{"compound": "a-SiO₂ after densification", "system": "one CO2 molecule, static structure, most stable location in one simulation box, center-to-nearest-atom distance in undisturbed glass: 3.02 Å, shortest O···O contact: 2.68 Å", "method": "r2SCAN+rVV10", "remark": "the glass is a bond-switching model", "harmonic wavenumber of the guest with the glass held still (highest mode) [cm-1]": 2440, "harmonic wavenumber of the guest with the glass held still (2nd highest mode) [cm-1]": 1370, "harmonic wavenumber of the guest with the glass held still (3rd highest mode) [cm-1]": 620, "harmonic wavenumber of the guest with the glass held still (4th highest mode) [cm-1]": 620, "harmonic wavenumber of the guest with the glass held still (5th highest mode) [cm-1]": 170, "harmonic wavenumber of the guest with the glass held still (6th highest mode) [cm-1]": 160}
{"compound": "O interstitial defect in amorphous InGaZnO₄", "system": "at a site where it rests at charge 0 as a peroxide ion, with O bonded to In at 2.15 Å, Ga at 2.20 Å, In at 2.30 Å, and O bonded to Ga at 1.95 Å, Zn at 2.13 Å", "method": "HSE06 hybrid DFT", "remark": "a learned potential made the glass; not checked against measurements, and a related check on crystals missed; the RPA puts such levels lower in energy; one site in one model; includes a lasting rearrangement of the glass", "transition level below conduction band (0/-2) [eV]": 0.71}
{"compound": "Si-I", "system": "substitutional Te, spin magnetic moments of 1 and 0 μB in charge states +1 and 0, respectively", "method": "HISS", "remark": "such values missed their lab check", "vertical emission energy if radiative (electron capture at charge +1) [eV]": 0.11, "vertical photoionization energy (electron release from charge 0) [eV]": 0.14, "vertical emission energy if radiative (hole capture at charge 0) [eV]": 1.28, "vertical photoionization energy (hole release from charge +1) [eV]": 1.31}
{"compound": "Sn(NMe2)4 adsorbed on β-Si3N4(0001) with 6.0 NH2 and 6.0 NH per nm²", "system": "molecularly adsorbed at 0.67 per nm²", "method": "r2SCAN+rVV10", "remark": "not checked against measurements", "adsorption energy (negative if bound) [eV]": -0.91}
{"compound": "MoO₂F₂(a) → MoO₂F(a) + F(a) on the Mo(321) facet", "method": "r2SCAN+rVV10//rev-vdW-DF2", "remark": "this method puts whole depositions too far uphill", "reaction energy (each species adsorbed separately) [eV]": -0.66}
{"compound": "a 4-atom Co cluster on Ta(110)", "system": "lowest flat-lying form", "method": "r2SCAN+rVV10", "shortest Co-Co distance within the cluster [Å]": 2.52, "shortest distance to a surface Ta atom [Å]": 2.41, "net Bader charge on the cluster [e]": -1.76, "net Hirshfeld spin moment on the cluster [μB]": 6.7, "adhesion energy against the free cluster frozen in this shape (positive if bound) [eV]": 12.59}
{"compound": "hydroxylated α-Al₂O₃(0001) surface with 15.3 bridging OH groups per nm²", "system": "ordered monolayer of the aminosilane C14H16F17NSi (O-H* + R-SiMe2(NMe2) → O-SiMe2R* + HNMe2, R = 1H,1H,2H,2H-perfluorodecyl)", "method": "optB88-vdW on rev-vdW-DF2 geometries", "remark": "this kind of calculation missed its lab check", "packing density with the lowest energy per molecule (out of 2.04, 2.56 and 3.41) [molecules/nm²]": 2.04}
{"compound": "amorphous HfO₂ with 6.7 OH/nm²", "system": "reaction O-[C3H9Si]* + HfCpCl3 → O-Hf(C5H5)Cl2* + [C3H9Si]Cl (HfCpCl3 = trichloro(cyclopentadienyl)hafnium) at a full inhibitor layer of (dimethylamino)trimethylsilane (bound by SiMe3(NMe2) + H* → SiC3H9* + C2H7N; 2.5 per nm²), less one molecule per cell,, lateral cell area 1.19 nm², under 10 Pa of gas", "method": "transition-state theory on HSE06-D3(BJ)//r2SCAN+rVV10", "remark": "not checked against measurements; one patch of a glass that a learned potential made; with estimated vibrations", "log10 of the rate constant of the reaction from the adsorbed state in s⁻¹ (250 °C)": -10.0}
{"compound": "bare ruthenium(0001)", "system": "reaction C4H9S* + H2 → BuSH + H* at a full inhibitor layer of butanethiol (bound by BuSH → C4H9S* + ½ H2; 5.7 per nm²), slab cell with a surface area of 1.57 nm²", "method": "rev-vdW-DF2//r2SCAN+rVV10", "remark": "r2SCAN+rVV10 missed its lab check on layers' densities and losses", "reaction energy (from the separated reactants to the adsorbed products) [eV]": 0.58, "reaction energy (from the separated reactants to the separated products) [eV]": 1.49, "desorption energy of the gaseous product [eV]": 0.91}
{"compound": "amorphous InGaO_x (In/Ga = 3/1)", "system": "O atom (bonded to 3 In at 2.02 to 2.11 Å), undefected host, quenched structure no. 2", "method": "r2SCAN with semicore states", "remark": "such values missed their lab check; a learned potential made the glass", "quadrupole coupling C_Q of ¹⁷O [MHz]": 4.96}
{"compound": "unsupported (111) nanosheet comprising 2 cationic layers of m-Hf₀.₅Zr₀.₅O₂ (P21/c)", "system": "layered Hf/Zr ordering, 4 adsorbed H₂O per face, 49 Å² surface cell", "method": "r2SCAN on r2SCAN+rVV10 geometries", "remark": "the same calculation in r2SCAN+rVV10 missed its lab check", "surface energy (mean of both faces, relative to the crystal and free H2O at 0 K) [J/m²]": -0.20, "energy change from the bare film (per H2O taken up, negative if favorable) [eV]": -1.205}
{"compound": "amorphous mixed oxide of indium, gallium and zinc in the atomic proportions 1:1:4", "system": "In atom (bonded to 5 O; to 6 O without the defect; 2.59 Å from the defect) at interstitial H (charge +1; as a hydroxyl; nearest metals Ga at 2.4 Å, Zn at 2.6 Å, In at 2.6 Å, Ga at 3.1 Å and Ga at 3.5 Å)", "method": "r2SCAN meta-GGA", "remark": "not checked against measurements; a learned potential made the glass; without the cell's charged background, about 0.2 eV higher per unit of positive charge; with the core hole its sign may differ", "initial-state In 1s binding-energy shift (relative to its element's mean in the defect-free film) [eV]": 0.49, "initial-state In 1s binding-energy shift (relative to the same atom without the defect) [eV]": 0.47}
{"compound": "reactant complex of the gas-phase protolysis Ir(EtCp)(cod) + HCl → Ir(cod)Cl + EtCpH", "system": "singlet; EtCpH: 1-ethylcyclopentadiene, cod: 1,5-cyclooctadiene", "method": "ωB97M-V//ωB97X-D3(BJ)", "remark": "not checked against measurements", "enthalpy at 298 K relative to the separated reactants [kJ/mol]": -31.1}
{"compound": "B1 MgO", "system": "F in an interstitial position, q = -1, n_def = 1 × 10²⁰ cm⁻³, no scattering by free carriers", "method": "r2SCAN + T-matrix and Boltzmann transport", "remark": "this method missed its lab check on dopants that give free carriers; the defect's scattering is probably a little low; may not be converged in the phonon mesh", "lattice thermal conductivity at 300 K (free paths limited by boundaries to 20 nm) [W/(m K)]": 15.1, "lattice thermal conductivity at 300 K (free paths limited by boundaries to 100 nm) [W/(m K)]": 22.3, "lattice thermal conductivity at 300 K (free paths limited by boundaries to 1000 nm) [W/(m K)]": 28.3}
{"compound": "Rh₂Si", "space_group": "Pnma, #62", "system": "vacancy on the Rh sublattice", "method": "PBEsol + transition-state theory with r2SCAN vibrations", "remark": "the same calculation in r2SCAN missed its lab check on diffusion in compounds", "log10 of the defect's own diffusion coefficient in cm²/s at 300 °C (along c)": -15.9}
{"compound": "monoclinic ZrO₂", "space_group": "P2₁/c, #14", "system": "N in an interstitial position, charge -1, on the O site with 3 Zr at 2.05 to 2.16 Å, atom: O with 1 N at 1.49 Å and 3 Zr at 2.21 to 2.28 Å, 1.5 Å from the defect", "method": "r2SCAN meta-GGA", "Bader charge of O (ground state) [e]": -0.91, "change in the Bader charge of O (from the perfect crystal) [e]": 0.39}